Calculated properties

crystal; space group; system; functional; remark; result
non-crystalline In-Ga oxide of metal composition In:Ga = 1:5; -; "metal with a share of the trapped electrons at an O vacancy holding one H (charge -1; with two electrons trapped on metals)"; HSE06 ΔSCF on r²SCAN geometries; "not checked against measurements; a learned potential made the glass; without the cell's charged background, about 0.2 eV higher per unit of positive charge; some sites may ionize in a larger cell; some sites include a lasting rearrangement of the glass; most sites are probably less stable than at charge +1"; "In 3d XPS binding-energy shift from the element's average in the defect-free film (mean over 13 In-occupied sites) -0.55 eV; ΔEB(In 3d) relative to the In average in the defect-free film (minimum of 13 In sites) -1.13 eV; In 3d BE shift vs. the defect-free film's In mean (highest of 13 sites occupied by In) -0.01 eV"
C; Fd-3m; Mg on C's site next to O on C's site, charge +2, spin 1, about C3v symmetry, nucleus: C with 4 C at 1.53 to 1.55 Å, 2.33 Å from the atom with the most spin, mean of 6 alike; PBEsol on HSE06 geometries; -; "carbon-13 contact hyperfine coupling 9.07 MHz; axial component b of the carbon-13 hyperfine tensor (A∥ = a + 2b) 2.43 MHz; spin-up minus spin-down electron count in the atom's Voronoi cell 0.036 electrons"
monoclinic Ga2O3; -; Fe–Ge complex (Fe_Ga–Ge_Ga), charge +1, spin 5/2, on the Ga site with 4 O at a mean 1.84 Å and the Ga site with 6 O at a mean 2.00 Å, about C1 symmetry, nucleus: O with 2 Ga at 1.84 to 1.95 Å and 1 Fe at 1.93 Å, 1.93 Å from the atom with the most spin; HSE06; -; "¹⁷O isotropic hyperfine coupling constant -13.9 MHz; ¹⁷O dipolar hyperfine coupling T (A∥ = a_iso + 2T) -2.70 MHz; nuclear quadrupole coupling constant of ¹⁷O 4.27 MHz; nuclear quadrupole coupling asymmetry η 0.67; spin-up minus spin-down electron count in the atom's Voronoi cell 0.155 electrons; integrated s spin density inside the atomic PAW sphere 0.009 electrons"
polar orthorhombic (Pca21) Hf0.5Zr0.5O2 with Se on 6.25% of the anion sites; -; stress-free, one quasi-random Hf16Zr16O60Se4 cell, uniform polarization reversal with the polar and spacer layers swapping roles; HSE06 on r²SCAN+rVV10 geometries; "not checked against measurements; may be too low, as this method's own top may lie elsewhere"; transition-state energy for polarization switching, relative to the initial polar state 70.1 meV per formula unit